DFT results

Within hybrid DFT (HSE06), Te substituting for Bi in Rb2KAu3Bi2 in R-3m (1 in 8) (remark: doubtful) is found to have a total magnetic moment per cell of 0.250 Bohr magnetons and a maximum spin magnetic moment on a single atom of 0.028 Bohr magnetons.
A neutral F self-interstitial in lutetium trifluoride (LuF3) in Pm-3m (simulation box of 32 atoms) was studied in DFT (PBEsol), where its total magnetic moment per cell equals 1 Bohr magnetons and its maximum spin magnetic moment on a single atom equals 0.454 Bohr magnetons.
A neutral As-on-Se antisite in a sheet of AsSeCl (36-atom cell) was studied in DFT (LDA) (remark: doubtful), where its total magnetic moment per cell equals 0.027 Bohr magnetons and its maximum spin magnetic moment on a single atom equals 0.004 Bohr magnetons.
Within r2SCAN+D3(BJ), a neutral Cu-site vacancy in CuSO3 in C2/m (simulation box of 30 atoms) (remark: doubtful: the moment doesn't fit the electron count, so bands are partly filled on this k-mesh) is found to have a total magnetic moment per cell of 0.764 Bohr magnetons and a maximum spin magnetic moment on a single atom of 0.569 Bohr magnetons.